According to DFT (PBEsol), orthorhombic Mo2CaO5 (space group Pmmn) (same cell size and shape as CaV2O5) (remark: without LO-TO splitting) has a highest Γ-point phonon frequency of 796 1/cm.
According to DFT (PBEsol), rhombohedral InNi2Ba2 (space group R-3m) (at a pressure of 2 GPa) has an electronic DOS in a window of about ±0.2 eV centered on the Fermi energy of 1.035 states/eV per atom.
At the DFT (r2SCAN) level, NiNbVO6 (space group P1) shows an isotropic shear modulus μ (Hill approximation) of 36.44 GPa, a modulus of elasticity (Hill average) of 98.29 GPa, a maximum atom-resolved spin moment of 1.674 μ_B, a Poisson's ratio from the Hill-averaged bulk and shear moduli of 0.349, a polycrystalline longitudinal sound velocity of 5.696 km s⁻¹ and a S-wave velocity of the polycrystalline material of 2.745 km s⁻¹.
At the PET-OMat-S (machine-learned potential) level, rhombohedral AlTi2C (space group R-3m) shows a formation energy per atom of -0.7 eV per atom.